According to DFT (PBEsol), GdY5Ag4Al2 [No. 139] has a formation energy referenced to the P4/mmm phases of Y3Ag2Al and Gd3Ag2Al of 1.478 meV per atom, a ν (Hill average) of 0.305, a longitudinal wave velocity of the polycrystalline aggregate of 4.182 km s⁻¹, a polycrystalline transverse sound velocity of 2.215 km s⁻¹ and a θD from elastic constants of 259.1 K.